With scalar-relativistic ωB97M-V, we obtain for an isolated pair of neutral H and Sc atoms (lowest electronic state found, relative to the separate atoms) (remark: not checked against measurements) an E_int at R = 0.6 Å of 39.31 eV, an E_int at R = 0.7 Å of 23.32 eV, an E_int at R = 0.8 Å of 14.20 eV, an E_int at R = 0.9 Å of 8.591 eV, an E_int at R = 1 Å of 4.895 eV and an E_int at R = 1.1 Å of 2.356 eV.
Calculations on an O atom (bonded to C) of intact adsorbed CO on (110) surface of molybdenum with a 2×1 superstructure of oxygen in threefold hollows at half-monolayer coverage (coverage 0.89 per nm²) with PBEsol ΔSCF on r2SCAN+rVV10 geometries (remark: not checked against measurements) yield an O 1s binding energy shift relative to O bonded to C in gas-phase CO (work function of the adsorbate-free surface added) of -6.16 eV.
With r2SCAN+rVV10, we obtain for perovskite BaTiO3 with 2 Nb for Ti and 1 Ba vacancy in 8 formula units (lowest arrangement found, stress-free, space group Cm) (remark: not checked against measurements) a mean Ba–X distance (X = bonded atom) of 2.826 Å, a smallest nearest-neighbor distance around Ba of 2.726 Å, an effective coordination number of Ba of 11.9, a maximum Ba displacement from the ideal position of 0.11 Å, a mean Nb–X distance (X = bonded atom) of 1.983 Å and a smallest nearest-neighbor distance around Nb of 1.892 Å.
Calculations on interstitial fluorine just below the silicon-terminated (112) surface of tetragonal WSi₂ (1.2 F atoms/nm², most stable site up to 2.15 Å deep) with rev-vdW-DF2 (remark: this method missed its lab check on pure metals) yield an energy change on inserting one F atom into the solid from gaseous HF with evolution of ½ H₂ gas (negative if energy is released) of 2.24 eV and an energy with respect to surface-adsorbed F of 4.06 eV.
Calculations on a Cl-on-As substitution (ClAs) in ZB GaAs (neutral, Cl relaxed off the site) with PBEsol (remark: rough, as an atom is too loosely held to be harmonic) yield a Cl–Ga bond-stretching force constant k (2 closest Ga among the neighbours of Cl and of its original site) of 1.8 eV/Å² and a longitudinal spring constant between chlorine and its 3rd through 4th nearest gallium atoms among the neighbors of its relaxed and initial positions of 0.7 eV/Å².
With r2SCAN-D4//ωB97X-D3(BJ), we obtain for NH₂⁻ formation by electron impact on gas-phase N₂H₄ (ion-pair channel, with NH₂⁺ as co-product) (parent molecule: hydrazine) (remark: not checked against measurements) a 0 K thermochemical threshold energy of 12.99 eV.
Calculations on the reaction Ir(C2H4)2(Cp)* + H* → Ir(C2H4)2* + CpH* on Si-terminated IrSi(011) (axes b < a < c) with r2SCAN+rVV10//rev-vdW-DF2 (remark: the same calculation in rev-vdW-DF2 missed its lab check; an adsorbed state has a lower form, perhaps behind a barrier; the path may rise further; only an estimate, as no saddle converged) yield an activation barrier with respect to the separately adsorbed reactants of 1.30 eV.
Calculations on a pair made of a C-on-N substitution and a N vacancy (CN–VN) in beta-Si₃N₄ (charge +2, on the N site with 3 Si at 1.73 Å and the N site with 3 Si at 1.73 to 1.74 Å, atom: Si with 1 C at 1.68 Å and 2 N at 1.69 Å, 1.7 Å from the defect) with PBEsol ΔSCF on r2SCAN geometries (remark: such values missed their lab check; the frozen core may make Si's shifts 10 to 20% too large) yield a Si 2p XPS chemical shift relative to the defect-free host of 0.26 eV.
Calculations on atomic N adsorbed on hydroxylated hexagonal La2O3(0001), with 10.0 OH per nm² (coverage 0.83 per nm²) with HSE06-D3//r2SCAN+rVV10 (remark: not checked against measurements; one of several forms of this termination; the surface is metastable, as it has a lower form; a bond of the surface opens) yield an adsorption energy, defined as E(adsorbate/surface) − E(surface) − E(free adsorbate) of -1.98 eV and a ΔE_ads relative to ½ N₂(g) of 2.93 eV.
Calculations on the reaction SiCl* + H* → HCl* + Si* on Ni/Si-terminated NiSi(111) with r2SCAN+rVV10//rev-vdW-DF2 (remark: the same calculation in rev-vdW-DF2 missed its lab check) yield an activation barrier with respect to the separately adsorbed reactants of 1.91 eV.
With LDA, we obtain for Hf₀.₅Zr₀.₅O₂ (polar orthorhombic Pca2₁) doped with Mg on 3.12% of the cation sublattice and charge-balanced by vacancies on 1.56% of O sites (clamped to the polar phase's (111) plane at -2% biaxial strain, in its own lowest orientation, one quasi-random Zr16Hf15MgO63 cell) (remark: not checked against measurements) a pseudocubic lattice parameter, shortest axis of 4.971 Å, a pseudocubic lattice parameter b_pc, with a_pc ≤ b_pc ≤ c_pc of 4.994 Å and a max(a_pc, b_pc, c_pc) of 5.144 Å.
Calculations on F substituting for one Si atom at a depth of 4.2 Å in Si-terminated TaSi₂(10-12) with rev-vdW-DF2 (remark: this method missed its lab check on pure metals) yield an energy to replace one silicon atom with fluorine, referred to gaseous HF less half a molecule of H₂ and to solid silicon of 2.94 eV.
Calculations on the gas-phase dissociation RhCp(OH2) → Rh(OH2) + Cp with ωB97M-V//ωB97X-D3(BJ) (remark: not checked against measurements; a ground state's spin is unsure) yield a bond dissociation energy at 0 K of 3.29 eV.
With B3LYP-D4/C-PCM with no outer waters, we obtain for the [Hf(H₃SiO₄)(OH)₅]²⁻ dianion in the aqueous phase (octahedral, singlet, ligand bound by 1 O, protonated at O ×3; ligand, in any protonation state: silicate) a length of the O–H bond to the most positive H atom of 0.968 Å, a ZPE correction of 283.3 kJ mol⁻¹ and a CN_Hf of 6.
Calculations on NH₂ adlayer on the Al/Ir-terminated IrAl(110) surface (1.02 nm² cell) with rev-vdW-DF2 (remark: not checked against measurements; lies above a mixture of thinner and denser layers in rev-vdW-DF2) yield an E_f per adsorbate at 9.8 nm⁻² (average, referenced to NH₃(g) and H₂(g)) of -0.22 eV.
With r2SCAN, we obtain for t-phase Hf₀.₅Zr₀.₅O₂ (space group P42/nmc) with 12.5 cation% Y and 6.25 cation% W (stress-free, one quasi-random Hf13Zr13Y4W2O64 cell) (remark: not checked against measurements; the tetragonal cell is distorted, and is tetragonal only on average) a pseudocubic lattice parameter, shortest axis of 5.084 Å, a pseudocubic lattice parameter b_pc, with a_pc ≤ b_pc ≤ c_pc of 5.148 Å and a max(a_pc, b_pc, c_pc) of 5.307 Å.